r²SCAN run on β-GaS finished: formation energy = -0.78 eV per atom; vs experimental value: formation enthalpy = -50 kcal/mol (298 K)
r²SCAN run on Cu₄Hf₃ (space group I4/mmm) finished: formation energy = -0.15 eV per atom
r2SCANh run on ordered Mg₀.₄₃₇₅Hg₀.₀₆₂₅Zn₀.₅SiAs₂ (space group I-4) finished: formation energy = -0.33 eV per atom
r2SCAN+rVV10 run on Cu₂Hf₃ (space group P4₂/mnm), without spin polarization finished: formation energy = -0.08 eV per atom
r²SCAN run on Al₂Hf (space group Fd-3m) finished: formation energy = -0.51 eV per atom
r2SCAN+rVV10 run on Nb₁₄S₅ (space group Pnma) finished: formation energy = -0.68 eV per atom
r²SCAN run on BaSb₂Sn (space group I4/mcm) finished: formation energy = -0.66 eV per atom
r2SCAN+rVV10 run on Hg2CdTe3 (space group Cmc21) finished: formation energy = -0.27 eV per atom